formula & symmetry & case & method & remark & result \\
\hline
cubic Y$_{2}$O$_{3}$ & Ia$\bar{3}$ & pair made of an O vacancy and Ca substituting for Y, lowest-energy configuration for each charge state & HSE06 & not checked against measurements & relaxation volume of the defect with charge 0 2.6 Å3 \\
W & Pm-3n & Br migration by the interstitial mechanism, at the highest saddle for diffusion in three dimensions, Br next to 5 W, host W displaced off the lattice sites & r2SCAN & rough, from a coarse k-mesh & relaxation volume 23.4 Å3 \\
wurtzite GaN & - & pair made of the H interstitial and Mn substituting for Ga, lowest-energy configuration for each charge state & r2SCAN & the pair may not be bound; not checked against measurements & V$_{rel}$ (q = +2, E$_{F}$ = VBM) 7.7 Å3; relaxation volume ΔV$_{rel}$ of the +2 charge state, Fermi energy at the conduction band edge 19.2 Å3; dE_f/dε_∥ ((001) biaxial strain, tension positive, charge state +2, E$_{F}$ = E$_{VBM}$) -131 meV/%; dE^f/dε under [100] uniaxial tension, charge state +2, E$_{F}$ = E$_{V}$ -44 meV/% \\
Si2N2O & Cmc21 & Al on Si's site next to a vacancy of N, in its lowest form at each charge & DD-r²SCAN & not checked against measurements & relaxation volume of the defect with charge 0 -0.4 Å3; slope of the defect formation energy versus biaxial strain in the (001) plane (tensile positive) for charge state 0 -42 meV/%; strain coefficient of the formation energy for uniaxial stress along [100], tension positive, charge state q = 0 -30 meV/% \\
HfSiO4 & I41/amd & Y on Hf's site next to interstitial H, in its lowest form at each charge & DD-r²SCAN & not checked against measurements & V$_{rel}$ (q = +1, E$_{F}$ = VBM) 11.0 Å3; relaxation volume ΔV$_{rel}$ of the +1 charge state, Fermi energy at the conduction band edge 14.9 Å3 \\
4H-SiC & - & pair made of O substituting for C and Ga substituting for Si, lowest-energy configuration for each charge state & HSE06 & not checked against measurements & V$_{rel}$ (q = +1, E$_{F}$ = VBM) 2.4 Å3; relaxation volume ΔV$_{rel}$ of the +1 charge state, Fermi energy at the conduction band edge 2.7 Å3; dE_f/dε_∥ ((001) biaxial strain, tension positive, charge state +1, E$_{F}$ = E$_{VBM}$) -88 meV/%; dE^f/dε under [100] uniaxial tension, charge state +1, E$_{F}$ = E$_{V}$ -35 meV/% \\
diamond-cubic Ge & - & pair made of substitutional S and substitutional As, lowest-energy configuration for each charge state & r2SCAN & - & V$_{rel}$ (q = +1, E$_{F}$ = VBM) 5.2 Å3; relaxation volume ΔV$_{rel}$ of the +1 charge state, Fermi energy at the conduction band edge 12.7 Å3; dE_f/dε_∥ ((001) biaxial strain, tension positive, charge state +1, E$_{F}$ = E$_{VBM}$) -31 meV/%; strain sensitivity of the defect formation energy under [110] uniaxial tensile stress, signed minimum over orientations (q = +1, Fermi level at VBM) -63 meV/%; upper limit over orientations of the formation energy vs. tensile strain slope, uniaxial stress along [110], charge +1, Fermi energy at the valence band edge 33 meV/% \\
TaN & P$\bar{6}$2m & Ar$_\text{i}$ diffusion, Ar kicks out N and occupies its site en route, highest-energy saddle for three-dimensional diffusion, (4 Ta + 6 N)-coordinated Ar, host N displaced off-site & r2SCAN & rough, from a coarse k-mesh & relaxation volume 21.8 Å3 \\
monoclinic ZrO$_{2}$ & - & pair made of Si substituting for Zr and Mg substituting for Zr, lowest-energy configuration for each charge state & HSE06 & not checked against measurements & V$_{rel}$ (q = -2, E$_{F}$ = VBM) 1.0 Å3; relaxation volume ΔV$_{rel}$ of the -2 charge state, Fermi energy at the conduction band edge 2.2 Å3; dE_f/dε_∥ ((001) biaxial strain, tension positive, charge state -2, E$_{F}$ = E$_{VBM}$) 74 meV/%; dE^f/dε under [100] uniaxial tension, charge state -2, E$_{F}$ = E$_{V}$ -28 meV/% \\
C & Fd$\bar{3}$m & C-site Te at the (111) ISF, defect charge of 0 & r²SCAN (VASP) & - & relaxation volume far from the fault 18.8 Å3 \\
Ti5Si3 & P63/mcm & N migration by the interstitial mechanism, at the highest saddle for diffusion along [001], N next to 3 Ti & r2SCAN & rough, from a coarse k-mesh & relaxation volume 6.8 Å3 \\
wurtzite AlN & - & pair made of Zr substituting for Al and C substituting for N, lowest-energy configuration for each charge state & r2SCAN & not checked against measurements & V$_{rel}$ (q = -1, E$_{F}$ = VBM) 13.3 Å3; relaxation volume ΔV$_{rel}$ of the -1 charge state, Fermi energy at the conduction band edge 6.6 Å3; dE_f/dε_∥ ((001) biaxial strain, tension positive, charge state -1, E$_{F}$ = E$_{VBM}$) -480 meV/%; strain sensitivity of the defect formation energy under [100] uniaxial tensile stress, signed minimum over orientations (q = -1, Fermi level at VBM) -195 meV/%; upper limit over orientations of the formation energy vs. tensile strain slope, uniaxial stress along [100], charge -1, Fermi energy at the valence band edge -160 meV/% \\
monoclinic HfO$_{2}$ & P2$_{1}$/c & pair made of Sc substituting for Hf and Nb substituting for Hf, lowest-energy configuration for each charge state & DD-r²SCAN & not checked against measurements & V$_{rel}$ (q = +1, E$_{F}$ = VBM) -2.8 Å3; relaxation volume ΔV$_{rel}$ of the +1 charge state, Fermi energy at the conduction band edge -1.6 Å3 \\
RhSi & Pnma & He trapped at a vacancy of Rh, He next to 6 Si and 4 Rh & r2SCAN & rough, from a coarse k-mesh & relaxation volume -0.1 Å3 \\
rhombohedral LaAlO$_{3}$ & R$\bar{3}$c & pair made of N substituting for O and Ca substituting for La, lowest-energy configuration for each charge state & DD-r²SCAN & rough, as the host's stress is far from linear; depends on the cell's size; not checked against measurements & V$_{rel}$ (q = +3, E$_{F}$ = VBM) 9.4 Å3; relaxation volume ΔV$_{rel}$ of the +3 charge state, Fermi energy at the conduction band edge 5.4 Å3 \\
rutile SnO$_{2}$ & P4$_{2}$/mnm & Ca substituting for Sn, lowest-energy configuration for each charge state & HSE06 & not checked against measurements & V$_{rel}$ (q = -1, E$_{F}$ = VBM) 12.5 Å3; relaxation volume ΔV$_{rel}$ of the -1 charge state, Fermi energy at the conduction band edge 3.7 Å3 \\
ZB InP & - & pair made of Mg substituting for In and Be substituting for In, lowest-energy configuration for each charge state & r2SCAN & - & relaxation volume of the defect with charge 0 -11.7 Å3; min. slope of formation energy vs. (001) biaxial tensile strain across orientational variants of the defect, charge 0 11 meV/%; biaxial strain coefficient of the defect formation energy ((001) plane, tensile positive), highest value over all orientations, charge state 0 113 meV/%; minimum ∂E$_{form}$/∂ε over orientations, uniaxial tension along [110] with lateral relaxation, charge state 0 1 meV/%; maximum ∂E$_{form}$/∂ε over orientations, uniaxial tension along [110] with lateral relaxation, charge state 0 78 meV/% \\
NbN & P-6m2 & F trapped at a vacancy of Nb, F next to 2 Nb and 4 N & r2SCAN & rough, from a coarse k-mesh & relaxation volume 0.2 Å3 \\
Au & Fm-3m & Re on Au's site next to a vacancy of Au, in the lowest form on its migration path & RPBE & the same calculation in PBEsol missed its lab check & relaxation volume -10.3 Å3 \\
zincblende GaAs & F$\bar{4}$3m & pair made of Zn substituting for Ga and Sn substituting for Ga, lowest-energy configuration for each charge state & r2SCAN & - & relaxation volume of the defect with charge 0 10.2 Å3; min. slope of formation energy vs. (001) biaxial tensile strain across orientational variants of the defect, charge 0 -54 meV/%; biaxial strain coefficient of the defect formation energy ((001) plane, tensile positive), highest value over all orientations, charge state 0 -52 meV/%; minimum ∂E$_{form}$/∂ε over orientations, uniaxial tension along [110] with lateral relaxation, charge state 0 -27 meV/%; maximum ∂E$_{form}$/∂ε over orientations, uniaxial tension along [110] with lateral relaxation, charge state 0 -26 meV/% \\
Al$_{2}$Lu & Fd$\bar{3}$m & pair made of an Al vacancy and the N interstitial & r2SCAN & - & Ω$_{rel}$ (supercell size: 192 sites) 5.7 Å3; shortest defect–Al distance 1.86 angstrom; distance from the N defect atom to the center of the vacant site 2.96 angstrom \\
MoSi$_{2}$ & I4/mmm & S$_\text{i}$ diffusion, at the highest-energy saddle point for 3D diffusion, S coordinated by 4 Si and 4 Mo & r2SCAN & rough, from a coarse k-mesh & relaxation volume 19.5 Å3 \\
TaSi$_{2}$ & P6$_{2}$22 & O$_\text{i}$ diffusion, highest TS for 2D diffusion in the (001) plane, O coordination: 2 Si + 1 Ta & r2SCAN & rough, from a coarse k-mesh & relaxation volume 10.6 Å3 \\
MgO & Fm-3m & interstitial Be, in the lowest form on its migration path & r2SCAN & not checked against measurements & V$_{rel}$ (q = +2, E$_{F}$ = VBM) 11.5 Å3; relaxation volume ΔV$_{rel}$ of the +2 charge state, Fermi energy at the conduction band edge 31.1 Å3 \\